[DFT-PBEsol] Fe₇Pt₂Co₅ in #123, at 3 GPa: lattice constant a = 2.712 Å, c lattice constant = 21.89 Å, volumetric mass density = 11.09 g/cm³, average nearest-neighbour interatomic distance = 2.438 Å, minimum first-shell distance around Pt = 2.647 Å, longest Pt bond length in the first coordination shell = 2.712 Å
[DFT (r2SCAN)] Y₂Si₂Se₇ in #12: m_e* = 0.33 mₑ
[MACE-MPA-0 (machine-learned potential)] SrZn5P4 in P-3m1: E_form = -0.37 eV/atom
[WC] Ni₂CuGa in #123, on the lattice of Ni2CuSn: DOS near E_F (about ±0.2 eV) = 0.405 states/eV per atom, largest atomic spin magnetic moment = 0.000 μ_B
[PET-OMat-S (machine-learned potential)] CoCu2Ni2 in I4mm: mean atomic volume = 11.2 Å³ per atom
[rev-vdW-DF2] PdAs₂F₁₂ in #2: E_form = -1.81 eV/atom
[hybrid DFT (HSE06)] TaV3O8 in R-3: E_form = -2.50 eV/atom
[DFT-PBEsol] Na₂MgCl₂Br₂ in #65: E_form = -1.78 eV/atom
[HSE06+D3(BJ)] RuOCl2 in Immm, at 4 GPa: calculated band-gap energy = 0.00 eV
[rev-vdW-DF2] Sb₄O₃ in #166: mean atomic volume = 19.7 Å³ per atom
[LDA (VWN)] KNiGaF₆ in #149, spins up-up-down: largest atomic spin magnetic moment = 1.662 μ_B, energy relative to the FM-initialized state = -0.747 meV per Ni atom
[r²SCANh] ZnY₂SnN₄ in #121: mean atomic volume = 15.8 Å³ per atom
[DFT (LDA)] HfPd in #51, on the lattice of TiPd: DOS near E_F (about ±0.4 eV) = 0.704 states/eV per atom
[r²SCAN+D3(BJ)] In4Se5S3 in Cm, Cm order with 40% unlike pairs: mean atomic volume = 25.0 Å³ per atom
[DFT (LDA)] HfMn₂Hg₃ in #123: net magnetic moment μ = 0.00 Bohr magnetons per atom
[WC] Ti₂Rh₂ZnGa in #12: DOS near E_F (about ±0.2 eV) = 0.603 states/eV per atom